{"formula": "elementary step CH2NH* + * → CH2* + NH* on Ru(10-15)", "xc": "r2SCAN+rVV10//rev-vdW-DF2", "remark": "the same calculation in rev-vdW-DF2 missed its lab check", "energy barrier for the surface reaction from the adsorbed initial state [eV]": 1.29, "apparent activation barrier, referenced to the gas-phase reactant [eV]": -1.31}
{"formula": "reaction Mo(CH2CHCH2)Cp(CO)2* → Mo(CH2CHCH2)(CO)2* + (Cp)* on Mo(110) precovered with 4.6 H per nm²", "case": "periodic surface cell of 1.75 square nanometres", "xc": "r2SCAN+rVV10//rev-vdW-DF2", "remark": "the same calculation in rev-vdW-DF2 missed its lab check on clean surfaces' barriers; a bond is so stretched that an adsorbate may be little more than its pieces; an adsorbed state may be short-lived; DFT didn't follow the whole path", "energy barrier for the surface reaction from the adsorbed initial state [eV]": 2.01}